Calculated properties

rhombohedral GaS [#166], 2D form, 1 layer by vdW-DF => electron affinity 3.3 eV
orthorhombic Co3B [#62], (100) face, 7.6 Å film by SevenNet-l3i5 (machine-learned potential) => surface energy 2.7 J/m²